DFT results

With DFT-HSE06, we obtain for an Al$_{\mathrm{i}}$ center in rhombohedral Bi$_2$Te$_3$ a nearest-neighbour Al–Te distance, charge state +3 of 2.58 Å and a nearest-neighbour Al–Te distance, charge state +1 of 2.65 Å. With DD-RSH-CAM, we obtain for Al on Zn's site in ZnTe (F-43m) a nearest-neighbour Al–Te distance, charge state +1 of 2.61 Å, a magnitude of the Al displacement from its lattice site for defect charge +1 of 0.00 Å, a nearest-neighbour Al–Te distance, charge state -1 of 2.76 Å and a magnitude of the Al displacement from its lattice site for defect charge -1 of 1.98 Å. With DFT-HSE06, we obtain for Al on Mo's site in 2H-MoTe2 (P63/mmc) a nearest-neighbour Al–Te distance, charge state -2 of 2.72 Å and a magnitude of the Al displacement from its lattice site for defect charge -2 of 0.08 Å. With DFT-HSE06, we obtain for Al on Ge's site in α-GeTe (R3m) a nearest-neighbour Al–Te distance, charge state +1 of 2.75 Å and a magnitude of the Al displacement from its lattice site for defect charge +1 of 0.15 Å.